Calculated properties

We ran DFT-LDA on the (110) surface of LaYAl2 (P4/mmm) (20.6 Å film) (remark: doubtful: it includes the strain energy of another functional's geometry) and found that its surface energy is 1.2 J m-2.
When substitutional W on the Hf site (W_{Hf}) (8-fold site) in Hf5Ge3 (hafnium germanide) (P6_3/mcm) (on 1 of 20 sublattice sites) is calculated with r2SCAN meta-GGA, the substitution energy is 1.1 eV.
We ran DFT (PBEsol) on a neutral Co vacancy (site 1 of 3) in Ti2CoCu (P4mm) (48-atom cell) and found that its mean outward relaxation of the nearest neighbours around the defect is -0.023 Å and its largest displacement of a host atom is 0.822 Å.
We ran LAK on Cu2HgSnSe2S2 (Fmm2) and found that its calculated bandgap energy is 0.2 eV.